Sc2SbTe (space group P4/mmm, #123) by LDA (remark: doubtful) => DOS within ~0.4 eV of EF 0.530 states/eV per atom
Hf2Ga2Al (space group Fdd2, #43), neutral antisite gallium on the aluminum sublattice (Ga_Al), 30-atom supercell, elemental reference states by GGA-PBEsol => E_form -0.06 eV
Ge5Si2C (space group Cmm2, #35) by r²SCAN => a-axis lattice constant 7.493 Å, lattice constant b 7.560 Å, lattice parameter c 5.322 Å
YCuS2 (space group P2_1/c, #14), neutral copper vacancy (V_Cu), 32-atom supercell, elemental reference states by GGA-PBEsol => E_form 0.67 eV
Hf2TaIr (space group P4/mmm), neutral Ir vacancy, 32-atom cell by r²SCAN => DOS within ~0.4 eV of EF 0.826 states/eV per atom
cobalt carbodiimide (space group P6_3/mmc, #194), neutral carbon vacancy (V_C), 32-atom supercell, elemental reference states by r2SCAN+rVV10 (remark: doubtful: it includes the strain energy of another functional's geometry) => E_form 1.25 eV
platinum sesquisulfide (space group R-3m, #166), neutral sulfur vacancy (V_S) (site 3 of 3), cell size N_atoms = 40 by HSE (remark: doubtful: the average over energy may be far from the value at the Fermi level itself, and can even change the other way) => DOS within ~0.4 eV of EF 0.110 states/eV per atom
Ti3Fe2Ga (space group P4/mmm, #123) by rMS-RPBEl => DOS within ~0.2 eV of EF 0.501 states/eV per atom